Computed values

α-quartz silicon(IV) oxide, complex formed by a Si-site vacancy and an O-site vacancy, charge -1, spin 1/2, about C1 symmetry, nucleus: Si with 4 O at 1.60 to 1.65 Å, 3.74 Å from the atom with the most spin; HSE06 (remark: the isotropic part lacks core polarization); A_iso(²⁹Si) 9.78 MHz; axial component b of the ²⁹Si hyperfine tensor (A∥ = a + 2b) -3.28 MHz
beta-Si3N4 (space group P63/m), Ge on Si's site next to a vacancy of Si, charge -1, spin 1/2, about C1 symmetry, nucleus: Si with 4 N at 1.69 to 1.75 Å, 1.69 Å from the atom with the most spin; r2SCAN on HSE06 geometries (remark: the isotropic part lacks core polarization); A_iso(²⁹Si) 27.9 MHz; axial component b of the ²⁹Si hyperfine tensor (A∥ = a + 2b) -1.19 MHz
elemental silicon (Si), complex formed by interstitial C and substitutional Pt, charge -1, spin 1/2, about Cs symmetry, nucleus: Si with 4 Si at 2.34 to 2.36 Å, 5.27 Å from the atom with the most spin, mean of 2 alike; HSE06 (remark: the isotropic part lacks core polarization); A_iso(²⁹Si) -13.3 MHz; axial component b of the ²⁹Si hyperfine tensor (A∥ = a + 2b) -1.43 MHz
4H-carborundum, interstitial W, 4H polytype, charge +1, spin 1/2, about C3v symmetry, nucleus: Si with 4 C at 1.88 to 1.89 Å, 3.67 Å from the atom with the most spin, mean of 3 alike; PBEsol on HSE06 geometries (remark: the isotropic part lacks core polarization); A_iso(²⁹Si) -14.6 MHz; axial component b of the ²⁹Si hyperfine tensor (A∥ = a + 2b) -1.21 MHz